Computed values

Crystal & Case & Functional & Remark & Result \\
\hline
fluorinated bixbyite Y2O3(111), with 3.1 bridging F per nm², after adsorbing 0.5 HF per nm² & 1.94 nm² cell & RPBE//r2SCAN+rVV10 & - & ΔV$_{vac}$ relative to the unmodified surface, referenced to the bulk-like potential in the slab interior -0.28 eV \\
N_O defect near the interface of SiO$_{2}$ with the polar faces of GaN & 5.8 Å from the Ga-face GaN (0001) interface (interface 1) into the amorphous SiO$_{2}$, bonded to 2 Si & HSE06 & one site in one model; this method missed its lab check & trap energy E$_{T}$ − E$_{V}$ for the 0/-1 transition, with respect to the a-SiO$_{2}$ valence band 3.72 eV; E$_{c}$ − E(0/-1), amorphous SiO$_{2}$ 3.75 eV \\